DFT results

Q: What does r2SCAN+U give for monoclinic WLuCa2O6 (C2/m, #12)?
A: The volume per atom is 12.9 Å³/atom.

Q: What does r2SCAN give for trigonal CaGeSeO6 (P-31c, #163)?
A: The in-plane (ab) electron effective mass is 0.57 m_e and the conduction-band effective mass along c is 0.90 m_e.

Task: estimate the r2SCAN+rVV10 result for C22H26CdN4O6 (C2).
Answer: average Bader charge of N -1.22 e, average Bader charge of H 0.15 e, average Bader charge of Cd 1.30 e, average Bader charge of C 0.33 e and average Bader charge of O -1.26 e

Task: estimate the r2SCAN+rVV10 result for triclinic C24H28Nd2O26 (P-1, #2).
Answer: ratio of bulk modulus to shear modulus 2.32, longitudinal sound velocity 4.78 km s⁻¹, shear sound velocity 2.50 km s⁻¹, average sound velocity 2.80 km s⁻¹, T_Debye 394 K and κL,min 1.2 W/(m·K)

Task: estimate the r2SCAN result for tetragonal Ho4Na5Si4O16F (I-4, #82).
Answer: E_form -3.22 eV/atom

Q: What does r2SCAN give for orthorhombic Al3Ir2NiZr2Sc (Amm2, #38)?
A: The occupation n_3d per Sc atom is 1.8, the normalized first moment of the occupied Sc 3d projected density of states about EF is -2.29 eV, the occupation n_4d per Zr atom is 3.0, the normalized first moment of the occupied Zr 4d projected density of states about EF is -2.72 eV, the occupation n_3d per Ni atom is 8.9 and the normalized first moment of the occupied Ni 3d projected density of states about EF is -2.20 eV.

Q: What does r2SCAN give for tetragonal AuCuZr2 (P4mm, #99)?
A: The E_form is -0.36 eV/atom.

Q: What does r2SCAN give for monoclinic Pd5Se2 (C2/c, #15)?
A: The ε′(633 nm) is -3.2 and the imaginary dielectric function ε2(633 nm) is 14.